Crystal & Space group & System & Method & Remark & Result \\
\hline
monoclinic HfO2 & P21/c & interstitial H, charge -1, atom: O with 4 Hf at 2.09 to 2.30 Å, 2.2 Å from the defect & r2SCAN & - & ground-state Bader charge of O -1.34 e; shift in the QTAIM atomic charge of O from its value in the defect-free crystal 0.01 e \\
α-quartz SiO$_{2}$ & P3$_{2}$21 & vacancy–arsenic complex (Va$_{\mathrm{Si}}$–As$_{\mathrm{Si}}$), charge -3, atom: O with 1 As at 1.61 Å, 1.6 Å from the defect & r2SCAN & - & ground-state Bader charge of O -1.01 e; shift in the QTAIM atomic charge of O from its value in the defect-free crystal 0.61 e \\
rutile TiO$_{2}$ & - & substitutional zinc on the titanium site (Zn$_{\mathrm{Ti}}$), charge 0, atom: O with 1 O at 1.48 Å and 2 Ti at 1.98 to 2.13 Å, 2.9 Å from the defect & r2SCAN & - & ground-state Bader charge of O -0.63 e; shift in the QTAIM atomic charge of O from its value in the defect-free crystal 0.54 e \\
non-crystalline Al$_{2}$O$_{3}$ carrying 7.2 OH per nm² of surface & - & surface O atom (bonded to 3 Al; accepting an H bond from O; 2.9 Å below the adsorbate-free surface's top heavy atom) beside intact adsorbed pyrrole, surface coverage 0.90 nm⁻² & r2SCAN on r2SCAN+rVV10 geometries & one small patch, and a learned potential made the glass; the surface is metastable, as it has a lower form; a bond of the surface opens & Bader charge on O in the ground state -1.62 e; final-state partial charge on O from Bader analysis, including the charge of the core hole -0.93 e \\
O(2×2)/Ru(0001) surface with hcp-site O at 1/4 ML coverage & - & surface O atom (bonded to 2 Ru, and to C of the adsorbate; 0.5 Å above the adsorbate-free surface's top heavy atom) beside intact adsorbed hexafluorobutadiene, surface coverage 0.99 nm⁻² & r2SCAN on r2SCAN+rVV10 geometries & at best metastable, as a reacted form is lower; a bond of the surface opens & Bader charge on O in the ground state -1.14 e; final-state partial charge on O from Bader analysis, including the charge of the core hole -0.73 e \\
non-crystalline InGaZnO$_{4}$ carrying 6.9 OH per nm² of surface & - & surface O atom (bonded to H and Ga, and to Si of the adsorbate; 1.4 Å below the adsorbate-free surface's top heavy atom) beside intact adsorbed SiH3(NMe2), surface coverage 0.86 nm⁻² & r2SCAN on r2SCAN+rVV10 geometries & one small patch, and a learned potential made the glass; the surface is metastable, as it has a lower form; partly dissociated, with a bond stretched by over 18% & Bader charge on O in the ground state -1.44 e; final-state partial charge on O from Bader analysis, including the charge of the core hole -0.96 e \\